Simulation summary

(010)-oriented 180° domain boundary in polar orthorhombic Hf0.964Y0.018Nb0.018O2, space group Pca2_1, wall type with switched tetragonal distortion and zero relative shift of the polar layers, equivalent locally to Pbca, one random distribution of the cations, 168 sites in the model
functional: r2SCAN+rVV10
mean bond length of Hf (inside a domain): 2.145 Å
mean bond length of Y (inside a domain): 2.272 Å
mean bond length of Nb (inside a domain): 2.074 Å
mean bond length of Hf (at the wall): 2.144 Å

(100)-oriented 180° domain boundary in polar orthorhombic Hf0.75Zr0.25O2, space group Pca2_1, with the tetragonal pattern kept and the polar layers shifted by half a cell, cations ordered with one Zr in each 12-atom cell
functional: r2SCAN+rVV10
mean bond length of Hf (inside a domain): 2.144 Å
mean bond length of Zr (inside a domain): 2.159 Å
mean bond length of Hf (at the wall): 2.154 Å
mean bond length of Zr (at the wall): 2.171 Å
mean bond length of Zr (at the moving wall's transition state): 2.159 Å
mean bond length of Hf (at the moving wall's transition state): 2.138 Å

Hf-substituted α-PbO2-type TiO2 (5 Hf_Ti per 8 f.u.), single stress-free SQS cell, P1
functional: r2SCAN+rVV10
remark: not checked against measurements; the α-PbO2-type cell's phonons weren't tested
mean bond length of Hf: 2.067 Å
effective coordination number of Hf: 5.8
mean bond length of Ti: 1.949 Å
effective coordination number of Ti: 5.3

a (111) superlattice of perovskite SrTiO3 and CaHfO3, 3 and 1 cation planes in turn, stress-free, space group R3
functional: r2SCAN+rVV10
remark: not checked against measurements
mean bond length of Hf: 2.057 Å
shortest bond of Hf: 2.035 Å
effective coordination number of Hf: 6
largest displacement of Hf from its ideal site: 0.09 Å
largest displacement of O from its ideal site: 0.42 Å

(010)-oriented 180° domain boundary in polar orthorhombic Hf0.5Zr0.5O2, space group Pca2_1, with the tetragonal pattern reversed and the polar layers in register, which is locally Pbca, cations ordered in planes that alternate along c
functional: r2SCAN+rVV10
mean bond length of Hf (inside a domain): 2.144 Å
mean bond length of Zr (inside a domain): 2.159 Å
mean bond length of Hf (at the wall): 2.142 Å
mean bond length of Zr (at the wall): 2.158 Å
mean bond length of Hf (at the moving wall's transition state): 2.133 Å
mean bond length of Zr (at the moving wall's transition state): 2.148 Å

(100)-oriented 180° domain boundary in polar orthorhombic HfO2, space group Pca2_1, with the tetragonal pattern reversed and the polar layers in register, strained across the polar axis by +3% along a and 0% along b
functional: r2SCAN+rVV10
mean bond length of Hf (inside a domain): 2.160 Å
mean bond length of Hf (at the wall): 2.168 Å
mean bond length of Hf (at the moving wall's transition state): 2.158 Å

perovskite SrHfO3 with 1 Mg for Hf and 2 Nb for Hf in 8 formula units, lowest arrangement found, stress-free, space group P-1
functional: r2SCAN+rVV10
remark: not checked against measurements
mean bond length of Hf: 2.072 Å
shortest bond of Hf: 2.046 Å
effective coordination number of Hf: 6
largest displacement of Hf from its ideal site: 0.00 Å
largest displacement of O from its ideal site: 0.48 Å